Simulation summary

## Cu5Mn in Cmmm, no. 65
r2SCAN results
unscreened plasma energy of free electrons: 7.24 eV
least unscreened plasma energy over polarisations: 6.92 eV
lowest plasmon: 10.80 eV
plasmonic quality −ε1/ε2 at 633 nm: 0.48
sunlight absorbed by an opaque piece: 30 %
daylight through a 10 nm film: 32 %

## AgCuZn5 in P4/mmm, no. 123
r2SCAN results
unscreened plasma energy of free electrons: 8.99 eV
least unscreened plasma energy over polarisations: 8.58 eV
lowest plasmon: 11.27 eV
plasmonic quality −ε1/ε2 at 633 nm: 1.9
sunlight absorbed by an opaque piece: 18 %
daylight through a 10 nm film: 32 %

## Sc2Ru3Ir in P63/mmc
r2SCAN results
unscreened plasma energy of free electrons: 4.00 eV
least unscreened plasma energy over polarisations: 3.74 eV
lowest plasmon: 9.95 eV
plasmonic quality −ε1/ε2 at 633 nm: 0.20
sunlight absorbed by an opaque piece: 35 %
daylight through a 10 nm film: 12 %

## Zn2GaAl in P4/mmm
r2SCAN results
unscreened plasma energy of free electrons: 11.75 eV
least unscreened plasma energy over polarisations: 11.36 eV
lowest plasmon: 13.98 eV
plasmonic quality −ε1/ε2 at 633 nm: 0.98
sunlight absorbed by an opaque piece: 12 %
daylight through a 10 nm film: 7 %

## Ca2AgAu4Si3 in P-4m2
r2SCAN results
unscreened plasma energy of free electrons: 5.11 eV
least unscreened plasma energy over polarisations: 4.75 eV
lowest plasmon: 12.60 eV
plasmonic quality −ε1/ε2 at 633 nm: 0.43
sunlight absorbed by an opaque piece: 38 %
daylight through a 10 nm film: 33 %

## Mg6Ir2Pt in P-3m1
r2SCAN results
unscreened plasma energy of free electrons: 4.73 eV
least unscreened plasma energy over polarisations: 4.05 eV
lowest plasmon: 14.65 eV
plasmonic quality −ε1/ε2 at 633 nm: 0.36
sunlight absorbed by an opaque piece: 39 %
daylight through a 10 nm film: 31 %

## Ge2MgSrZn2 in P-3m1, no. 164
r2SCAN results
unscreened plasma energy of free electrons: 1.81 eV
least unscreened plasma energy over polarisations: 1.08 eV
lowest plasmon: 12.90 eV
sunlight absorbed by an opaque piece: 49 %
daylight through a 10 nm film: 15 %
width of hyperbolic range: 0.00 eV

## C2NbV in R-3m, no. 166
r2SCAN results
unscreened plasma energy of free electrons: 4.79 eV
sunlight absorbed by an opaque piece: 42 %
daylight through a 10 nm film: 28 %
mean interband ε2 from 800 to 2500 nm: 39

## Sc4NiPd2 in R-3m
r2SCAN results
unscreened plasma energy of free electrons: 3.61 eV
least unscreened plasma energy over polarisations: 3.39 eV
lowest plasmon: 11.54 eV
plasmonic quality −ε1/ε2 at 633 nm: 0.37
sunlight absorbed by an opaque piece: 44 %
daylight through a 10 nm film: 46 %

## AlRh2Sc8 in Imm2, no. 44
r2SCAN results
unscreened plasma energy of free electrons: 1.83 eV
least unscreened plasma energy over polarisations: 1.65 eV
lowest plasmon: 13.12 eV
plasmonic quality −ε1/ε2 at 633 nm: 0.05
sunlight absorbed by an opaque piece: 46 %
daylight through a 10 nm film: 29 %

## Ga3Mg5 in Fmmm, no. 69
r2SCAN results
unscreened plasma energy of free electrons: 7.61 eV
least unscreened plasma energy over polarisations: 6.92 eV
lowest plasmon: 12.66 eV
plasmonic quality −ε1/ε2 at 633 nm: 0.93
sunlight absorbed by an opaque piece: 18 %
daylight through a 10 nm film: 13 %

## GaMn3Pd4 in I4/mmm, no. 139
r2SCAN results
unscreened plasma energy of free electrons: 3.89 eV
least unscreened plasma energy over polarisations: 3.76 eV
sunlight absorbed by an opaque piece: 42 %
daylight through a 10 nm film: 19 %
width of hyperbolic range: 0.00 eV
mean interband ε2 from 800 to 2500 nm: 35

## Pt6ZnZr in P4/mmm, no. 123
r2SCAN results
unscreened plasma energy of free electrons: 4.50 eV
least unscreened plasma energy over polarisations: 4.21 eV
lowest plasmon: 21.65 eV
sunlight absorbed by an opaque piece: 41 %
daylight through a 10 nm film: 14 %
width of hyperbolic range: 0.00 eV

## AuCu3-type Ge3U
r2SCAN results
unscreened plasma energy of free electrons: 5.27 eV
lowest plasmon: 17.48 eV
plasmonic quality −ε1/ε2 at 633 nm: 0.19
sunlight absorbed by an opaque piece: 33 %
daylight through a 10 nm film: 14 %
mean interband ε2 from 800 to 2500 nm: 47

## CSc4SeTe2 in P2/m, no. 10
r2SCAN results
unscreened plasma energy of free electrons: 2.45 eV
least unscreened plasma energy over polarisations: 1.72 eV
lowest plasmon: 17.47 eV
sunlight absorbed by an opaque piece: 63 %
daylight through a 10 nm film: 47 %
width of hyperbolic range: 0.00 eV

## Ga2MgYZn2 in P-3m1, no. 164
r2SCAN results
unscreened plasma energy of free electrons: 5.32 eV
least unscreened plasma energy over polarisations: 4.95 eV
lowest plasmon: 13.68 eV
sunlight absorbed by an opaque piece: 41 %
daylight through a 10 nm film: 17 %
width of hyperbolic range: 0.00 eV

## IrNiYb in Imma, no. 74
r2SCAN results
unscreened plasma energy of free electrons: 3.20 eV
least unscreened plasma energy over polarisations: 2.84 eV
lowest plasmon: 14.92 eV
plasmonic quality −ε1/ε2 at 633 nm: 0.56
sunlight absorbed by an opaque piece: 35 %
daylight through a 10 nm film: 26 %

## AuCa4Ge3 in Pmm2, no. 25
r2SCAN results
unscreened plasma energy of free electrons: 2.41 eV
least unscreened plasma energy over polarisations: 1.15 eV
lowest plasmon: 12.22 eV
sunlight absorbed by an opaque piece: 56 %
daylight through a 10 nm film: 32 %
width of hyperbolic range: 0.22 eV

## Ir2Ru in P-3m1, no. 164
r2SCAN results
unscreened plasma energy of free electrons: 9.62 eV
least unscreened plasma energy over polarisations: 8.51 eV
plasmonic quality −ε1/ε2 at 633 nm: 0.64
sunlight absorbed by an opaque piece: 20 %
daylight through a 10 nm film: 8 %
width of hyperbolic range: 0.00 eV

## BaIn3Mg9 in C2/m, no. 12
r2SCAN results
unscreened plasma energy of free electrons: 4.58 eV
least unscreened plasma energy over polarisations: 3.68 eV
lowest plasmon: 10.68 eV
plasmonic quality −ε1/ε2 at 633 nm: 1.0
sunlight absorbed by an opaque piece: 23 %
daylight through a 10 nm film: 19 %

## Ga2LaMgPd in Imm2, no. 44
r2SCAN results
unscreened plasma energy of free electrons: 4.43 eV
least unscreened plasma energy over polarisations: 4.34 eV
lowest plasmon: 12.65 eV
plasmonic quality −ε1/ε2 at 633 nm: 0.26
sunlight absorbed by an opaque piece: 40 %
daylight through a 10 nm film: 26 %

## Al2La8Rh in Immm, no. 71
r2SCAN results
unscreened plasma energy of free electrons: 2.55 eV
least unscreened plasma energy over polarisations: 2.42 eV
lowest plasmon: 10.59 eV
plasmonic quality −ε1/ε2 at 633 nm: 0.37
sunlight absorbed by an opaque piece: 35 %
daylight through a 10 nm film: 21 %

## As2Bi2HfZr3 in P3m1, no. 156
r2SCAN results
unscreened plasma energy of free electrons: 2.32 eV
least unscreened plasma energy over polarisations: 2.05 eV
lowest plasmon: 17.38 eV
sunlight absorbed by an opaque piece: 48 %
daylight through a 10 nm film: 27 %
width of hyperbolic range: 0.00 eV

## In2MgSrZn in I-4m2, no. 119
r2SCAN results
unscreened plasma energy of free electrons: 5.29 eV
least unscreened plasma energy over polarisations: 5.08 eV
lowest plasmon: 11.03 eV
plasmonic quality −ε1/ε2 at 633 nm: 0.04
sunlight absorbed by an opaque piece: 41 %
daylight through a 10 nm film: 21 %

## NiSn2Y8 in C2/m, no. 12
r2SCAN results
unscreened plasma energy of free electrons: 1.67 eV
least unscreened plasma energy over polarisations: 1.44 eV
lowest plasmon: 12.90 eV
plasmonic quality −ε1/ε2 at 633 nm: 0.01
sunlight absorbed by an opaque piece: 47 %
daylight through a 10 nm film: 32 %

## Pt4Ag3 in Cm
r2SCAN results
unscreened plasma energy of free electrons: 3.14 eV
least unscreened plasma energy over polarisations: 3.02 eV
lowest plasmon: 23.68 eV
plasmonic quality −ε1/ε2 at 633 nm: 0.52
sunlight absorbed by an opaque piece: 31 %
daylight through a 10 nm film: 20 %

## Ac3Bi2Te in Immm
r2SCAN+rVV10 results
unscreened plasma energy of free electrons: 3.41 eV
least unscreened plasma energy over polarisations: 3.35 eV
lowest plasmon: 1.06 eV
width of clear window above plasmon: 0.49 eV
sunlight absorbed by an opaque piece: 65 %
daylight through a 10 nm film: 46 %

## MgRu6Si5 in Immm, no. 71
r2SCAN results
unscreened plasma energy of free electrons: 5.58 eV
least unscreened plasma energy over polarisations: 5.08 eV
lowest plasmon: 1.48 eV
width of clear window above plasmon: 0.00 eV
sunlight absorbed by an opaque piece: 49 %
daylight through a 10 nm film: 38 %

## Ba2Ge2IrRu in P-4m2, no. 115
r2SCAN+rVV10 results
unscreened plasma energy of free electrons: 2.67 eV
least unscreened plasma energy over polarisations: 2.54 eV
lowest plasmon: 11.51 eV
sunlight absorbed by an opaque piece: 55 %
daylight through a 10 nm film: 41 %
width of hyperbolic range: 0.03 eV

## La3Pd4As4 in Immm
r2SCAN results
unscreened plasma energy of free electrons: 2.46 eV
least unscreened plasma energy over polarisations: 1.21 eV
lowest plasmon: 12.88 eV
sunlight absorbed by an opaque piece: 54 %
daylight through a 10 nm film: 35 %
width of hyperbolic range: 0.21 eV

## AlPd2Sc3 in P4/mmm, no. 123
r2SCAN results
unscreened plasma energy of free electrons: 4.59 eV
least unscreened plasma energy over polarisations: 3.40 eV
lowest plasmon: 12.14 eV
plasmonic quality −ε1/ε2 at 633 nm: 0.27
sunlight absorbed by an opaque piece: 42 %
daylight through a 10 nm film: 36 %

## C2SiTa4 in Cmcm, no. 63
r2SCAN results
unscreened plasma energy of free electrons: 3.04 eV
least unscreened plasma energy over polarisations: 2.89 eV
lowest plasmon: 22.35 eV
sunlight absorbed by an opaque piece: 41 %
daylight through a 10 nm film: 19 %
width of hyperbolic range: 0.00 eV